DFT results

Within RPBE + transition-state theory with r2SCAN vibrations, Al4Ca (I4/mmm, #139) (exactly stoichiometric) (remark: the same calculation in r2SCAN missed its lab check on diffusion in compounds; a lower path may exist) is found to have a Arrhenius activation energy at 300 °C of the net-transport (not tracer) diffusivity of Al (along c) of 0.79 eV, a log10 of the net-transport (not tracer) diffusivity of Al in cm²/s at 100 °C (along c) of -13.3, a log10 of the net-transport (not tracer) diffusivity of Al in cm²/s at 300 °C (along c) of -9.6 and a log10 of the net-transport (not tracer) diffusivity of Al in cm²/s at 400 °C (along c) of -8.5.